Relaxed structures from a DFT study of these cases:
- N on Si's site with added H near the interface of Si4O5N2 on Si(001)
- N on Si's site near the interface of Si4O5N2 on Si(001)

They can include metastable forms and reference structures, such as a clean host or a free molecule. Learned potentials proposed many of the starting structures, and made any amorphous part.

A periodic cell (H6N23O54Si153, net moment 1 μB), relaxed in r2SCAN:
236
Lattice="11.5491 0 0 0 11.5491 0 -0.5436 -0.5228 28.8671" pbc="T T T"
O 10.911 7.274 0.168
O 0.396 11.308 0.306
O 3.304 11.286 0.335
Si 10.302 11.386 0.509
Si 9.303 3.809 0.598
O 5.15 5.995 0.599
Si 4.947 11.222 0.634
Si 2.195 3.526 0.66
Si 4.574 7.507 0.657
Si 5.193 3.254 0.836
Si 9.468 7.421 1.012
Si 2.274 7.555 1.024
Si 1.845 11.312 1.13
Si 9.565 1.734 1.844
O 5.56 8.042 1.84
Si 5.47 5.207 2.045
Si 1.792 5.492 2.031
Si 9.552 9.549 1.98
Si 5.484 1.424 2.145
Si 1.836 1.788 2.242
Si 9.377 5.494 2.246
Si 5.536 9.631 2.297
Si 1.818 9.386 2.392
Si 7.576 1.656 3.294
Si 11.365 1.788 3.448
Si 11.406 5.522 3.444
Si 7.385 5.569 3.434
Si 7.613 9.612 3.411
Si 3.647 5.526 3.515
Si 11.341 9.413 3.533
Si 3.694 1.676 3.643
Si 3.69 9.525 3.751
Si 7.505 3.602 4.735
Si 7.488 7.576 4.729
Si 11.361 7.464 4.837
Si 11.394 11.373 4.849
Si 3.697 3.643 4.914
Si 11.367 3.655 4.862
Si 3.696 7.476 4.891
Si 7.555 11.415 4.874
Si 3.642 11.4 5.076
Si 9.405 7.51 6.15
Si 1.737 3.614 6.222
Si 5.649 3.602 6.199
Si 9.412 3.682 6.182
Si 1.743 7.492 6.218
Si 5.628 7.513 6.216
Si 9.475 11.415 6.214
Si 1.717 11.325 6.347
Si 5.614 11.323 6.306
Si 5.664 5.557 7.527
Si 9.439 9.457 7.523
Si 1.721 1.73 7.621
Si 5.624 1.716 7.601
Si 9.451 1.776 7.585
Si 1.727 5.561 7.553
Si 9.417 5.622 7.565
Si 1.786 9.352 7.688
Si 5.543 9.364 7.693
Si 3.697 5.429 8.79
Si 3.677 1.691 8.912
Si 11.369 5.638 8.934
Si 7.535 9.481 8.919
Si 11.35 9.482 8.911
Si 7.531 1.753 8.954
Si 11.364 1.776 8.969
Si 7.515 5.633 8.958
Si 3.654 9.276 9.239
Si 3.682 3.61 10.249
Si -0.173 -0.157 10.322
Si 3.656 -0.187 10.315
Si 7.513 -0.161 10.33
Si -0.172 3.705 10.296
Si 7.512 3.686 10.278
Si -0.06 7.607 10.274
Si 7.411 7.596 10.287
N 3.66 8.07 10.621
Si 2.071 7.725 11.514
Si 5.253 7.763 11.488
Si 1.781 3.698 11.626
Si 5.581 3.71 11.62
Si 9.433 3.665 11.611
Si 9.462 7.624 11.6
Si 1.762 -0.118 11.705
Si 5.558 -0.121 11.681
Si 9.45 -0.14 11.682
Si 5.439 5.779 12.748
Si 1.853 5.705 12.845
Si 9.469 5.65 12.819
Si 5.558 1.801 13.024
Si 9.436 1.785 13.048
Si 1.742 1.81 13.064
Si 1.826 9.509 13.073
Si 5.576 9.543 13.094
Si 9.444 9.504 13.061
Si 7.457 5.866 13.948
Si -0.163 5.536 14.152
Si 3.692 5.705 14.312
Si -0.189 1.747 14.428
Si 7.475 1.778 14.377
Si 3.669 1.85 14.441
Si -0.15 9.444 14.376
Si 3.706 9.514 14.543
Si 7.539 9.647 14.485
Si 7.291 3.944 15.226
Si -0.122 7.402 15.512
Si 7.513 7.58 15.565
Si 3.604 3.843 15.748
Si -0.185 -0.204 15.792
Si 3.727 -0.056 15.826
Si -0.254 3.688 15.763
Si 3.728 7.517 15.87
Si 7.612 0.019 16.034
Si 9.055 3.92 16.679
Si 9.479 7.115 16.749
Si 5.616 4.489 16.789
Si 5.772 6.837 16.939
Si 1.68 6.915 16.922
Si 1.735 0.21 17.025
H 1.702 1.708 17.039
Si 1.691 4.41 17.053
Si 5.578 -0.012 17.299
N 9.284 5.463 17.391
Si 9.675 -0.009 17.464
O 8.298 2.794 17.692
O 1.36 7.877 18.225
O 5.373 10.142 18.205
O 6.062 3.986 18.326
N 5.649 1.382 18.405
N 9.761 7.665 18.39
O 10.236 1.148 18.525
O 1.959 3.733 18.536
O 6.289 7.006 18.494
O 9.462 10.266 18.451
Si 6.918 2.623 18.564
Si 9.7 6.037 18.927
Si 1.846 -0.028 19.358
O 11.134 5.481 19.445
Si 9.38 8.963 19.407
O 3.416 8.696 19.547
Si 4.431 9.968 19.544
N 3.565 -0.073 19.601
Si 1.808 8.402 19.682
Si 4.543 1.357 19.772
N 1.045 1.509 19.948
Si 7.138 7.08 19.877
Si 10.868 1.344 20.029
Si 1.918 3.063 20.02
N 7.798 8.682 20.012
O 7.45 2.311 20.054
N 8.489 5.944 20.11
N 1.191 10.017 20.056
N 3.482 2.551 20.56
O 1.359 7.127 20.673
O 10.371 9.045 20.744
O 7.565 -0.294 20.807
Si 0.444 5.728 20.807
O 5.408 9.729 20.81
O 10.603 0.014 20.902
O 10.162 2.525 20.895
H 6.143 6.845 20.923
O 1.323 4.321 20.962
Si 7.013 9.755 21.072
Si 7.065 1.204 21.201
Si -0.106 10.213 21.175
N 5.385 1.202 21.315
Si 9.017 5.663 21.718
N 10.751 5.885 22.023
H 2.925 0.531 22.07
Si 3.895 1.63 22.061
O 8.63 4.173 22.213
Si 9.261 2.691 22.259
O 8 1.676 22.431
O 8.099 6.707 22.549
O 7.305 9.275 22.607
O 0.524 10.379 22.672
Si 7.226 7.819 23.32
O 5.641 7.42 23.372
O 3.966 2.042 23.641
O 10.169 2.452 23.567
H 1.24 4.706 23.741
Si 10.959 6.158 23.718
O 10.803 7.741 24.08
Si 1.003 10.892 24.163
H 7.068 4.378 24.335
N 0.854 5.447 24.312
O 3.227 8.079 24.339
O 2.512 -0.063 24.356
O 9.642 5.532 24.452
O 0.05 0.557 24.633
Si 4.707 7.499 24.693
Si 3.586 1.035 24.908
Si 10.477 1.668 24.945
N 7.834 7.743 24.923
N 0.879 9.483 25.126
N 7.109 4.942 25.173
Si 8.383 6.079 25.319
O 4.91 0.256 25.425
O 4.601 6.013 25.377
Si 10.907 8.751 25.352
O 9.789 9.91 25.44
Si 2.194 8.493 25.543
O 9.2 0.914 25.602
N 5.376 8.603 25.831
O 10.982 2.781 25.991
Si 1.344 5.535 25.969
Si 7.057 8.819 26.044
N 7.269 10.541 26.032
O 3.033 1.948 26.125
Si 5.734 5.131 26.174
O 1.801 7.067 26.212
Si 8.896 11.009 26.25
O 2.477 4.461 26.405
Si 5.925 -0.097 26.66
O 10.881 7.908 26.728
O 2.956 9.365 26.659
N 5.1 3.659 26.807
N 8.87 6.146 26.944
Si 3.403 3.274 27.02
N 0.002 5.243 27.017
Si 4.449 9.082 27.181
O 6.484 1.282 27.308
Si -0.4 3.604 27.364
O 6.294 6.017 27.426
Si 10.458 6.502 27.43
O 7.454 8.367 27.56
O 9.226 11.002 27.843
Si 6.08 2.735 27.942
N 5.096 10.52 27.889
Si 7.627 6.78 27.954
O 0.725 2.812 28.201
O 4.367 7.866 28.226
O 9.897 3.578 28.356
O 7.439 3.411 28.501
H 1.211 7.277 28.536
N 3.19 2.958 28.735

A periodic cell (H6N23O54Si153, charge -1), relaxed in r2SCAN:
236
Lattice="11.5491 0 0 0 11.5491 0 -0.5436 -0.5228 28.8671" pbc="T T T"
O 10.892 7.283 0.177
O 3.278 11.313 0.333
O 0.368 11.351 0.329
Si 10.271 11.415 0.528
Si 9.284 3.824 0.603
O 5.131 6.008 0.605
Si 4.921 11.238 0.643
Si 2.185 3.541 0.668
Si 4.556 7.521 0.663
Si 5.181 3.267 0.846
Si 9.448 7.435 1.024
Si 2.256 7.573 1.034
Si 1.824 11.341 1.143
O 5.545 8.062 1.838
Si 9.524 1.768 1.872
Si 1.776 5.507 2.038
Si 9.521 9.571 1.982
Si 5.449 5.221 2.056
Si 5.456 1.441 2.159
Si 1.824 1.815 2.262
Si 9.353 5.502 2.253
Si 5.507 9.649 2.305
Si 1.794 9.409 2.396
Si 7.523 1.701 3.342
Si 11.384 5.537 3.446
Si 7.36 5.588 3.445
Si 7.582 9.641 3.42
Si 11.341 1.826 3.452
Si 3.628 5.543 3.528
Si 11.312 9.441 3.53
Si 3.681 1.702 3.672
Si 3.664 9.544 3.761
Si 7.462 7.596 4.73
Si 7.423 3.657 4.805
Si 11.326 7.485 4.821
Si 11.366 11.41 4.838
Si 3.671 3.673 4.947
Si 11.341 3.681 4.882
Si 3.667 7.493 4.902
Si 7.519 11.44 4.893
Si 3.623 11.416 5.091
Si 9.378 7.526 6.145
Si 9.454 -0.113 6.208
Si 9.37 3.693 6.185
Si 1.694 7.52 6.202
Si 5.609 7.54 6.221
Si 1.713 3.637 6.252
Si 5.563 3.706 6.325
Si 5.587 11.344 6.341
Si 1.681 11.352 6.336
Si 9.432 9.478 7.51
Si 1.722 1.74 7.637
Si 5.592 1.747 7.633
Si 9.433 1.786 7.589
Si 1.664 5.598 7.555
Si 9.34 5.626 7.55
Si 5.516 5.698 7.692
Si 1.787 9.386 7.654
Si 5.537 9.362 7.712
Si 11.285 5.62 8.906
Si 7.55 9.475 8.927
Si 11.35 9.468 8.888
Si 3.665 1.702 8.968
Si 7.519 1.767 8.966
Si 11.354 1.765 8.968
Si 7.48 5.676 8.992
Si 3.467 5.858 9.031
Si 3.639 9.041 9.195
N 3.071 7.409 9.892
Si -0.176 7.575 10.243
Si -0.162 -0.183 10.308
Si 7.525 -0.16 10.328
Si -0.19 3.693 10.29
Si 3.65 3.739 10.257
Si 7.498 3.706 10.282
Si 7.562 7.618 10.342
Si 3.686 11.222 10.309
Si 1.919 7.486 11.296
Si 5.546 7.908 11.488
Si 1.761 3.633 11.636
Si 9.426 3.658 11.614
Si 5.569 3.782 11.626
Si 9.509 7.616 11.639
Si 1.79 -0.192 11.677
Si 9.472 -0.154 11.677
Si 5.581 -0.133 11.691
Si 5.531 5.881 12.726
Si 1.827 5.633 12.841
Si 9.495 5.63 12.84
Si 1.943 9.358 12.918
Si 5.568 1.826 12.99
Si 9.455 1.769 13.044
Si 1.762 1.733 13.051
Si 9.512 9.503 13.076
Si 5.741 9.564 13.139
Si 7.494 5.834 13.981
Si -0.15 5.482 14.178
Si 3.731 5.72 14.244
Si -0.029 9.383 14.302
Si -0.164 1.706 14.425
Si 3.693 1.834 14.423
Si 7.49 1.76 14.364
Si 3.786 9.473 14.475
Si 7.645 9.672 14.55
Si 7.341 3.91 15.24
Si -0.086 7.375 15.5
Si 7.563 7.574 15.574
Si 3.636 3.851 15.699
Si -0.128 -0.268 15.76
Si 3.769 -0.093 15.786
Si -0.222 3.643 15.78
Si 3.761 7.501 15.84
Si 7.674 0.027 16.056
Si 9.091 3.891 16.7
Si 9.519 7.099 16.748
Si 5.647 4.472 16.77
Si 5.806 6.823 16.922
Si 1.72 6.898 16.906
Si 1.782 0.184 17
H 1.755 1.682 17.028
Si 1.734 4.394 17.038
Si 5.615 -0.029 17.289
Si 9.724 -0.032 17.447
N 9.321 5.445 17.394
O 8.331 2.792 17.744
O 1.393 7.852 18.219
O 5.393 10.128 18.202
O 6.064 3.968 18.321
N 5.673 1.36 18.412
N 9.796 7.649 18.397
O 10.29 1.128 18.507
O 2.012 3.727 18.532
O 6.296 6.99 18.493
O 9.498 10.256 18.455
Si 6.931 2.616 18.573
Si 9.721 6.022 18.928
Si 1.869 -0.042 19.339
Si 9.408 8.951 19.402
O 11.147 5.457 19.458
Si 4.452 9.954 19.537
N 3.585 -0.089 19.606
O 3.437 8.682 19.554
Si 1.827 8.386 19.674
Si 4.565 1.337 19.774
N 1.075 1.501 19.939
Si 7.154 7.074 19.864
Si 10.899 1.334 20.015
Si 1.948 3.055 20.01
N 7.821 8.675 20.002
N 1.209 10.003 20.048
O 7.442 2.317 20.076
N 8.504 5.938 20.109
N 3.507 2.538 20.564
O 1.373 7.117 20.675
O 7.584 -0.301 20.806
Si 0.462 5.716 20.812
O 10.388 9.038 20.751
O 5.43 9.715 20.805
O 10.63 0.009 20.897
O 10.178 2.51 20.884
H 6.165 6.849 20.921
O 1.345 4.309 20.961
Si 7.035 9.746 21.061
Si 7.076 1.193 21.209
Si -0.084 10.205 21.167
N 5.396 1.175 21.329
Si 9.027 5.656 21.715
N 10.762 5.881 22.029
H 2.931 0.52 22.075
Si 3.905 1.615 22.061
Si 9.279 2.679 22.248
O 8.648 4.162 22.208
O 8.02 1.662 22.435
O 8.102 6.69 22.557
O 7.323 9.264 22.598
O 0.54 10.375 22.669
Si 7.231 7.813 23.316
O 5.641 7.426 23.373
O 3.966 2.038 23.64
O 10.186 2.449 23.561
Si 10.956 6.161 23.723
H 1.234 4.708 23.754
O 10.795 7.744 24.087
Si 1.003 10.89 24.163
H 7.065 4.38 24.34
N 0.85 5.452 24.323
O 3.224 8.08 24.342
O 2.511 -0.063 24.364
O 9.64 5.533 24.46
O 0.049 0.553 24.637
Si 4.706 7.505 24.694
Si 3.583 1.04 24.911
Si 10.478 1.669 24.944
N 7.83 7.746 24.923
N 0.874 9.483 25.129
N 7.105 4.945 25.177
Si 8.379 6.082 25.323
O 4.906 0.261 25.431
O 4.599 6.017 25.375
Si 10.901 8.754 25.36
Si 2.19 8.495 25.546
O 9.784 9.914 25.457
O 9.196 0.918 25.594
N 5.371 8.61 25.832
O 10.976 2.783 25.994
Si 1.335 5.54 25.98
Si 7.053 8.825 26.043
N 7.262 10.548 26.037
O 3.026 1.955 26.124
Si 5.727 5.134 26.177
O 1.796 7.071 26.219
Si 8.889 11.019 26.259
O 2.469 4.466 26.409
Si 5.917 -0.091 26.67
O 10.877 7.909 26.735
O 2.952 9.372 26.657
N 5.09 3.665 26.809
N 8.861 6.15 26.95
Si 3.394 3.28 27.026
N -0.009 5.246 27.026
Si 4.443 9.089 27.186
O 6.473 1.289 27.315
Si -0.411 3.604 27.372
O 6.285 6.026 27.425
Si 10.448 6.505 27.441
O 7.449 8.372 27.559
Si 6.068 2.743 27.95
N 5.083 10.527 27.896
O 9.21 11.032 27.852
Si 7.618 6.786 27.96
O 0.718 2.816 28.205
O 4.355 7.867 28.222
O 9.885 3.574 28.36
O 7.428 3.428 28.49
H 1.195 7.29 28.543
N 3.18 2.968 28.738

A periodic cell (H6N23O54Si153, charge -1), relaxed in r2SCAN:
236
Lattice="11.5491 0 0 0 11.5491 0 -0.5436 -0.5228 28.8671" pbc="T T T"
O 10.916 7.316 0.165
O 0.4 11.393 0.321
O 3.305 11.361 0.337
Si 10.305 11.459 0.528
Si 9.307 3.876 0.573
O 5.148 6.054 0.603
Si 4.948 11.284 0.644
Si 2.193 3.587 0.666
Si 4.575 7.566 0.664
Si 5.19 3.312 0.838
Si 9.477 7.48 1.018
Si 2.277 7.621 1.035
Si 1.851 11.389 1.146
Si 9.576 1.851 1.837
O 5.571 8.108 1.833
Si 1.798 5.556 2.041
Si 9.559 9.611 1.984
Si 5.471 5.266 2.052
Si 5.491 1.494 2.154
Si 9.387 5.547 2.244
Si 1.845 1.868 2.256
Si 5.539 9.694 2.303
Si 1.823 9.456 2.399
Si 7.588 1.791 3.288
Si 7.393 5.645 3.433
Si 7.619 9.692 3.411
Si 11.368 1.914 3.45
Si 3.654 5.596 3.529
Si 11.411 5.598 3.454
Si 11.347 9.492 3.541
Si 3.703 1.766 3.656
Si 3.695 9.595 3.761
Si 7.49 7.642 4.734
Si 11.376 -0.059 4.805
Si 7.604 -0.007 4.816
Si 7.467 3.719 4.795
Si 11.374 7.534 4.847
Si 11.402 3.763 4.916
Si 3.704 7.544 4.907
Si 3.698 3.731 4.951
Si 3.651 -0.065 5.066
Si 9.41 7.552 6.15
Si 5.685 -0.052 6.201
Si 9.486 -0.093 6.209
Si 9.412 3.724 6.186
Si 1.751 7.586 6.239
Si 5.637 7.617 6.234
Si 1.682 -0.084 6.274
Si 1.78 3.769 6.321
Si 5.597 3.784 6.31
Si 9.465 9.484 7.534
Si 5.609 9.581 7.535
Si 1.734 1.818 7.624
Si 5.621 1.819 7.599
Si 9.456 1.805 7.586
Si 9.402 5.648 7.556
Si 1.804 9.525 7.583
Si 1.795 5.73 7.708
Si 5.543 5.753 7.708
Si 3.682 1.799 8.929
Si 11.338 5.633 8.935
Si -0.14 9.471 8.894
Si 3.738 9.48 8.905
Si 7.523 9.487 8.892
Si 7.531 1.762 8.95
Si 11.372 1.775 8.967
Si 7.515 5.639 8.96
Si 3.64 5.835 9.271
Si 3.673 -0.157 10.219
Si -0.16 -0.182 10.307
Si 7.516 -0.174 10.313
Si -0.173 3.687 10.305
Si 3.676 3.701 10.288
Si 7.507 3.679 10.285
Si -0.081 7.57 10.272
Si 7.38 7.579 10.272
N 3.589 7.004 10.674
Si 5.205 7.487 11.434
Si 2.023 7.375 11.524
Si 5.538 -0.195 11.633
Si 5.589 3.638 11.65
Si 9.43 3.628 11.615
Si 9.438 7.592 11.584
Si 9.457 -0.177 11.663
Si 1.769 3.597 11.657
Si 1.802 11.33 11.651
Si 9.471 5.609 12.82
Si 5.516 5.662 12.834
Si 5.561 1.7 13.012
Si 9.439 1.733 13.044
Si 1.758 5.526 12.966
Si 1.885 9.345 12.954
Si 5.505 9.403 12.97
Si 9.442 9.456 13.039
Si 1.744 1.684 13.054
Si 7.505 5.769 14.014
Si -0.226 5.412 14.231
Si 3.691 5.611 14.317
Si -0.112 9.341 14.297
Si -0.187 1.662 14.428
Si 7.475 1.698 14.369
Si 3.671 1.77 14.431
Si 7.496 9.55 14.413
Si 3.704 9.42 14.501
Si 7.315 3.843 15.26
Si -0.129 7.333 15.509
Si 7.517 7.523 15.575
Si 3.734 -0.146 15.801
Si -0.274 3.577 15.812
Si 3.605 3.755 15.758
Si -0.165 11.235 15.755
Si 3.725 7.436 15.854
Si 7.601 -0.075 16.003
Si 9.058 3.836 16.724
Si 5.615 4.416 16.789
Si 9.481 7.063 16.759
Si 1.679 6.849 16.913
Si 5.768 6.769 16.935
Si 1.743 0.128 17.004
H 1.715 1.627 17.023
Si 1.689 4.339 17.051
Si 5.579 -0.08 17.293
Si 9.686 -0.1 17.43
N 9.278 5.404 17.402
O 8.303 2.727 17.757
O 1.366 7.81 18.223
O 5.361 10.079 18.209
O 6.045 3.925 18.337
N 5.65 1.309 18.418
N 9.769 7.605 18.407
O 9.468 10.201 18.45
O 10.25 1.068 18.489
O 1.953 3.688 18.549
O 6.275 6.947 18.498
Si 6.902 2.567 18.585
Si 9.69 5.978 18.936
Si 1.838 -0.086 19.343
Si 9.383 8.906 19.413
O 11.116 5.411 19.463
Si 4.422 9.911 19.547
N 3.554 -0.132 19.612
O 3.409 8.639 19.564
Si 1.799 8.343 19.678
Si 4.536 1.293 19.779
N 1.036 1.455 19.937
Si 7.127 7.038 19.874
Si 10.856 1.288 20
Si 1.908 3.009 20.021
N 7.793 8.64 20.006
N 1.179 9.96 20.049
O 7.407 2.293 20.092
N 8.476 5.904 20.121
N 3.474 2.499 20.558
O 1.35 7.071 20.675
O 7.554 -0.324 20.793
Si 0.434 5.675 20.816
O 10.365 9 20.76
O 5.407 9.68 20.811
O 10.589 -0.034 20.886
O 10.138 2.469 20.866
H 6.136 6.815 20.929
O 1.31 4.264 20.976
Si 7.013 9.722 21.058
Si 7.048 1.164 21.22
Si -0.11 10.173 21.172
N 5.367 1.141 21.334
Si 9.006 5.634 21.728
N 10.741 5.865 22.032
H 2.902 0.505 22.088
Si 3.878 1.597 22.064
Si 9.256 2.652 22.242
O 8.629 4.138 22.213
O 8 1.632 22.441
O 8.086 6.677 22.565
O 7.323 9.261 22.595
O 0.534 10.379 22.662
Si 7.229 7.814 23.321
O 5.638 7.439 23.376
O 10.179 2.442 23.546
O 3.95 2.047 23.633
H 1.249 4.748 23.739
Si 10.951 6.176 23.718
O 10.786 7.764 24.066
Si 1.01 10.9 24.153
N 0.857 5.486 24.309
O 3.23 8.113 24.341
O 2.517 -0.056 24.37
H 7.074 4.393 24.354
O 9.643 5.548 24.467
O 0.059 0.566 24.621
Si 4.71 7.535 24.699
Si 3.585 1.055 24.915
Si 10.495 1.685 24.937
N 7.834 7.767 24.924
N 0.877 9.497 25.119
N 7.107 4.972 25.181
Si 8.383 6.105 25.329
Si 10.903 8.772 25.343
O 4.919 0.291 25.426
O 4.601 6.053 25.387
O 9.79 9.936 25.449
Si 2.198 8.522 25.548
O 9.22 0.944 25.608
N 5.379 8.648 25.828
O 11.019 2.808 25.965
Si 1.348 5.57 25.966
Si 7.061 8.857 26.04
N 7.277 10.581 26.035
O 3.035 1.975 26.127
Si 5.733 5.168 26.182
O 1.816 7.096 26.219
Si 8.906 11.043 26.263
O 2.475 4.487 26.387
Si 5.933 -0.054 26.667
O 10.889 7.928 26.716
O 2.958 9.408 26.654
N 5.096 3.697 26.802
Si 3.402 3.309 27.019
N 0.004 5.276 27.007
N 8.87 6.181 26.952
Si 4.452 9.131 27.183
O 6.489 1.329 27.309
Si -0.395 3.635 27.346
O 6.297 6.062 27.427
Si 10.461 6.531 27.432
O 7.459 8.407 27.555
O 9.231 -0.5 27.854
Si 6.076 2.781 27.946
N 5.096 10.568 27.891
Si 7.63 6.822 27.962
O 0.715 2.856 28.21
O 4.367 7.91 28.219
O 9.873 3.619 28.294
O 7.427 3.48 28.494
H 1.216 7.336 28.544
N 3.185 3.013 28.732

A periodic cell (H6N23O54Si153, charge -1), relaxed in r2SCAN:
236
Lattice="11.5491 0 0 0 11.5491 0 -0.5436 -0.5228 28.8671" pbc="T T T"
O 10.908 7.273 0.165
O 0.398 11.295 0.3
O 3.303 11.274 0.332
Si 10.303 11.374 0.51
Si 9.303 3.799 0.6
O 5.148 5.989 0.599
Si 4.946 11.217 0.642
Si 2.194 3.521 0.667
Si 4.571 7.501 0.66
Si 5.192 3.25 0.844
Si 9.468 7.415 1.02
Si 2.273 7.548 1.034
Si 1.844 11.303 1.131
Si 9.561 1.718 1.834
O 5.57 8.041 1.827
Si 1.793 5.484 2.041
Si 9.552 9.541 1.99
Si 5.482 1.418 2.149
Si 5.468 5.204 2.052
Si 1.833 1.778 2.243
Si 9.377 5.484 2.248
Si 5.537 9.625 2.304
Si 1.819 9.381 2.4
Si 7.579 1.648 3.292
Si 11.357 1.777 3.444
Si 7.386 5.559 3.439
Si 7.612 9.602 3.422
Si 3.649 5.519 3.527
Si 11.403 5.511 3.451
Si 11.342 9.4 3.543
Si 3.692 1.67 3.648
Si 3.692 9.513 3.759
Si 7.5 3.588 4.738
Si 7.481 7.564 4.742
Si 11.369 7.451 4.85
Si 3.697 3.632 4.924
Si 11.366 3.638 4.86
Si 3.697 7.468 4.908
Si 7.555 11.411 4.878
Si 11.396 11.365 4.853
Si 3.644 11.392 5.079
Si 1.729 3.611 6.222
Si 5.653 3.606 6.207
Si 9.41 3.678 6.18
Si 1.745 7.458 6.24
Si 5.628 7.482 6.238
Si 9.405 7.499 6.153
Si 9.476 11.411 6.219
Si 5.614 11.314 6.315
Si 1.72 11.311 6.354
Si 9.442 9.449 7.526
Si 1.728 1.723 7.617
Si 5.619 1.714 7.6
Si 9.452 1.774 7.588
Si 1.792 5.524 7.579
Si 5.596 5.529 7.56
Si 9.417 5.615 7.572
Si 1.8 9.335 7.695
Si 5.536 9.351 7.698
Si 3.677 1.714 8.921
Si -0.156 5.635 8.912
Si 3.694 5.649 8.927
Si 7.492 5.633 8.939
Si 7.533 9.478 8.92
Si 11.358 9.476 8.911
Si 7.528 1.757 8.953
Si 11.37 1.778 8.967
Si 3.659 9.285 9.258
Si 3.682 3.675 10.178
Si -0.169 -0.158 10.319
Si 3.659 -0.173 10.305
Si 7.512 -0.159 10.327
Si -0.163 3.712 10.291
Si 7.507 3.695 10.274
Si -0.046 7.598 10.273
Si 7.404 7.591 10.286
N 3.664 8.205 10.728
Si 2.076 7.741 11.525
Si 5.256 7.789 11.503
Si 1.807 3.704 11.601
Si 5.557 3.718 11.594
Si 9.435 3.668 11.599
Si 9.466 7.622 11.587
Si 1.768 -0.114 11.701
Si 5.555 -0.115 11.678
Si 9.453 -0.14 11.677
Si 5.441 5.786 12.731
Si 1.857 5.708 12.831
Si 9.471 5.651 12.812
Si 1.745 1.822 13.047
Si 5.558 1.815 13.007
Si 9.438 1.789 13.039
Si 1.819 9.517 13.077
Si 9.446 9.503 13.055
Si 5.585 9.557 13.099
Si 7.456 5.864 13.937
Si -0.157 5.539 14.141
Si 3.697 5.708 14.301
Si -0.185 1.755 14.417
Si 7.474 1.783 14.366
Si 3.67 1.854 14.429
Si -0.153 9.454 14.378
Si 3.707 9.521 14.537
Si 7.545 9.654 14.485
Si 7.295 3.946 15.221
Si -0.121 7.404 15.505
Si 7.516 7.581 15.556
Si 3.606 3.846 15.739
Si -0.19 -0.193 15.79
Si 3.727 -0.05 15.82
Si -0.252 3.693 15.755
Si 3.731 7.521 15.861
Si 7.615 0.026 16.029
Si 9.057 3.922 16.673
Si 9.481 7.116 16.74
Si 5.617 4.49 16.782
Si 5.774 6.838 16.93
Si 1.684 6.916 16.912
Si 1.735 0.216 17.017
H 1.705 1.714 17.048
Si 1.694 4.412 17.044
Si 5.579 -0.007 17.291
N 9.284 5.465 17.389
Si 9.672 -0.001 17.46
O 8.301 2.8 17.699
O 1.363 7.874 18.223
O 5.374 10.148 18.206
O 6.061 3.989 18.326
N 5.651 1.384 18.406
N 9.761 7.668 18.387
O 10.23 1.152 18.532
O 1.96 3.739 18.536
O 6.289 7.009 18.49
O 9.465 10.273 18.452
Si 6.918 2.628 18.56
Si 9.7 6.04 18.921
Si 1.845 -0.026 19.348
O 11.132 5.483 19.445
Si 9.381 8.967 19.4
O 3.417 8.699 19.549
Si 4.431 9.972 19.54
N 3.564 -0.071 19.602
Si 1.808 8.403 19.676
Si 4.542 1.359 19.767
N 1.045 1.512 19.947
Si 7.139 7.083 19.868
Si 10.868 1.347 20.029
Si 1.918 3.066 20.014
N 7.799 8.686 20.009
O 7.447 2.315 20.055
N 8.49 5.947 20.107
N 1.19 10.018 20.052
N 3.481 2.553 20.561
O 1.358 7.13 20.673
O 10.37 9.048 20.742
O 7.564 -0.293 20.81
Si 0.444 5.73 20.804
O 5.408 9.731 20.809
O 10.607 0.018 20.907
O 10.162 2.526 20.9
H 6.147 6.849 20.919
O 1.323 4.323 20.962
Si 7.013 9.756 21.069
Si 7.062 1.206 21.199
Si -0.104 10.213 21.17
N 5.382 1.202 21.314
Si 9.016 5.665 21.713
N 10.751 5.884 22.022
H 2.922 0.53 22.069
Si 3.892 1.628 22.058
O 8.629 4.175 22.213
Si 9.258 2.692 22.26
O 7.995 1.679 22.431
O 8.098 6.706 22.548
O 7.302 9.273 22.605
O 0.527 10.374 22.668
Si 7.225 7.817 23.319
O 5.639 7.418 23.371
O 3.964 2.038 23.639
O 10.162 2.45 23.571
H 1.243 4.708 23.737
Si 10.957 6.155 23.717
O 10.802 7.739 24.074
Si 1.002 10.889 24.16
H 7.067 4.376 24.333
N 0.852 5.443 24.312
O 3.226 8.073 24.337
O 2.51 -0.064 24.355
O 9.64 5.531 24.452
O 0.047 0.554 24.627
Si 4.706 7.494 24.694
Si 3.585 1.033 24.908
Si 10.475 1.664 24.947
N 7.831 7.741 24.922
N 0.878 9.48 25.123
N 7.108 4.939 25.172
Si 8.38 6.077 25.32
Si 10.905 8.748 25.347
O 4.908 0.252 25.425
O 4.602 6.007 25.375
O 9.787 9.906 25.43
Si 2.193 8.489 25.541
O 9.199 0.908 25.603
N 5.373 8.599 25.831
O 10.985 2.776 25.99
Si 1.342 5.531 25.97
Si 7.053 8.815 26.045
N 7.266 10.537 26.03
O 3.03 1.947 26.122
Si 5.733 5.125 26.176
O 1.799 7.064 26.209
Si 8.895 11.001 26.25
O 2.477 4.459 26.404
Si 5.921 -0.102 26.664
O 10.879 7.903 26.722
O 2.955 9.365 26.652
N 5.098 3.655 26.807
N 8.868 6.144 26.944
Si 3.401 3.271 27.026
N -0.002 5.239 27.013
Si 4.445 9.077 27.184
O 6.479 1.278 27.307
Si -0.4 3.599 27.367
O 6.294 6.015 27.423
Si 10.456 6.499 27.43
O 7.452 8.362 27.56
O 9.23 10.983 27.839
Si 6.077 2.73 27.949
N 5.094 10.512 27.89
Si 7.627 6.776 27.96
O 0.729 2.812 28.2
O 4.355 7.853 28.218
O 9.894 3.573 28.351
O 7.441 3.405 28.495
H 1.212 7.269 28.544
N 3.189 2.953 28.736
